Task: estimate the rev-vdW-DF2 result for a (100)-oriented film of V2WSi2 (thickness t ≈ 10 Å (ordered-cell indices), Nb substitution at the outermost V sites).
Answer: electron work function 4.6 eV

Q: What does HSE06 give for substitutional Co on the Mn site in Rb2MnSe2 in Ibam (1 in every 6 substituted) (remark: not the ground state)?
A: The theoretical width of the largest electronic gap close to E_F is 2.600 eV, the theoretical HOMO-LUMO energy gap ΔE_HL is 2.600 eV, the net spin magnetization integrated over the cell is 28 μ_B and the maximum spin magnetic moment on a single atom is 4.524 μ_B.

Q: What does r2SCAN give for the (11-20) surface of ZrNb3N4 in P-6m2 (6.0 Å thick film)?
A: The average distance from each atom to its closest neighbor is 2.081 Å, the separation of the film's two opposite outermost atomic planes is 4.645 Å and the minimum interatomic distance is 2.000 Å.

Task: estimate the r2SCAN result for ordered In0.125Ga0.875 in I4/mmm.
Answer: E_form 0.1 eV atom⁻¹

Task: estimate the r2SCAN result for the (100) surface of Ca2Pt2In in C2/c (19.3 Å thick film).
Answer: D(E) averaged from about 0.2 eV below to about 0.2 eV above E_F 0.413 states/eV per atom

Task: estimate the HSE06 result for the (100) surface of orthorhombic perovskite NaOsO3 (10.7 Å thick film) (remark: doubtful).
Answer: electron work function 5.3 eV

Q: What does r2SCAN give for HgZn2Te3 in Cc?
A: The lattice parameter a is 7.658 Å, the b-axis lattice constant is 13.30 Å, the unit-cell parameter c is 7.652 Å and the β angle of the conventional unit cell is 109.3 deg.

Task: estimate the optB88-vdW result for substitutional I on the Se site in La4PtSeS2 in P2/m (1 in every 4 substituted) (remark: doubtful: it includes the strain energy of another functional's geometry).
Answer: substitution energy 1.6 eV

Q: What does r2SCAN give for Ta substituting for La in La2Sn2O7 in Fd-3m (1 in 8)?
A: The lattice parameter a is 10.70 Å and the volume change per atom is -0.867 %.

Q: What does DD-RSH-CAM give for a neutral S-on-Ag antisite in BaLaAgS3 in P21/m (24-atom host supercell)?
A: The theoretical width of the largest electronic gap close to E_F is 1.260 eV, the theoretical HOMO-LUMO energy gap ΔE_HL is 1.213 eV, the net spin magnetization integrated over the cell is 1 μ_B and the maximum spin magnetic moment on a single atom is 0.305 μ_B.

Q: What does r2SCAN+SOC give for the (110) surface of Hf5NbRh4 in P4/mmm (9.3 Å film) (remark: doubtful: it includes the strain energy of another functional's geometry)?
A: The γ_surf is 1.8 J m⁻².

Q: What does HSE06 give for the (110) surface of Ti2MoAu in P4/mmm (9.1 Å thick film)?
A: The D(E) averaged from about 0.2 eV below to about 0.2 eV above E_F is 0.506 states/eV per atom.

Q: What does HSE12 give for the (110) surface of Y5IrZn4 in P4/mmm (4.9 Å thick film)?
A: The electron work function is 3.3 eV.

Q: What does PBEsol+SOC give for the (001) surface of NpN in Fm-3m (4.8 Å thick film)?
A: The D(E) averaged from about 0.2 eV below to about 0.2 eV above E_F is 2.178 states/eV per atom, the maximum spin magnetic moment on a single atom is 3.196 μ_B and the magnitude of the largest atomic orbital magnetic moment is 2.979 μ_B.

Task: estimate the OFR2 result for As2OS2 in P1 (remark: doubtful: it includes the strain energy of another functional's geometry).
Answer: E_form -0.5 eV atom⁻¹

Q: What does TM give for the (010) surface of ordered In0.5Al0.5Se in P-1 (5.0 Å thick film)?
A: The theoretical E_g^dir is 1.644 eV.

Q: What does r2SCAN give for Co4PtNi in P6/mmm?
A: The D(E) averaged from about 0.4 eV below to about 0.4 eV above E_F is 0.778 states/eV per atom, the spin polarization around the Fermi energy is -70.17 % and the maximum spin magnetic moment on a single atom is 2.104 μ_B.

Task: estimate the HSE06 result for substitutional B on the N site in RuN2 in Pnnm (1 in every 16 substituted).
Answer: substitution energy 0.0 eV

Task: estimate the LDA result for a neutral Mg vacancy in MgCrGaS4 in Imma (relative to the pure elements, supercell of 28 atoms) (remark: doubtful: it includes the strain energy of another functional's geometry).
Answer: formation enthalpy 4.1 eV

Task: estimate the PBEsol+DMFT result for the (101) surface of FeRh3Al2 in P4/mmm (5.6 Å thick film).
Answer: maximum long-time d-shell magnetic moment in the paramagnetic phase 2.979 μ_B and maximum equal-time d-shell moment 3.102 μ_B

Task: estimate the r2SCAN result for substitutional Te on the P site in ZrIrP in Pnma (1 in every 8 substituted).
Answer: D(E) averaged from about 0.4 eV below to about 0.4 eV above E_F 0.308 states/eV per atom

Task: estimate the HSE06 result for InPS3 in Immm.
Answer: average volume per atom 26 Å3/atom

Q: What does r2SCAN+rVV10 give for substitutional Ga on the Cu site in chalcopyrite CuBSe2 in I-42d (1 in every 8 substituted)?
A: The substitution energy is 2.7 eV.

Task: estimate the r2SCAN result for the (11-20) surface of Mg4RhAu2Ag in R-3m (11.3 Å thick film).
Answer: γ_surf 1.1 J m⁻²

Q: What does LDA give for the (010) surface of Na2PtS2 in Immm (6.6 Å thick film)?
A: The E_vac − E_VBM is 4.8 eV.

Task: estimate the HSE06 result for SnHfGe2O7 in C2.
Answer: theoretical width of the largest electronic gap close to E_F 4.044 eV and theoretical HOMO-LUMO energy gap ΔE_HL 4.044 eV

Q: What does SG4 give for substitutional In on the Hf site in ordered Hf0.5Ti0.5Te2 in P2/m (1 in every 4 substituted) (remark: doubtful: it includes the strain energy of another functional's geometry)?
A: The substitution energy is 2.5 eV.

Q: What does r2SCAN give for ordered MnGaAl0.75In0.25 in Imm2 (remark: doubtful)?
A: The bulk modulus B is 83 GPa.

Q: What does SOGGA give for the (010) surface of YGe2NbO6 in Amm2 (12.4 Å thick film)?
A: The E_vac − E_CBM is 3.3 eV.

Task: estimate the LDA result for Y2SSe2 in Immm.
Answer: effective mass of electrons 0.40 m₀

Task: estimate the r2SCAN result for N substituting for C (next to 6 Zr) in ZrTaCSn in P-3m1 (1 in 8).
Answer: D(E) averaged from about 0.4 eV below to about 0.4 eV above E_F 0.387 states/eV per atom

Task: estimate the PET-MAD-S 1.6 (machine-learned potential) result for substitutional In on the Mg site in Mg2Ni3As in P63/mmc (1 in every 12 substituted).
Answer: substitution energy 0.5 eV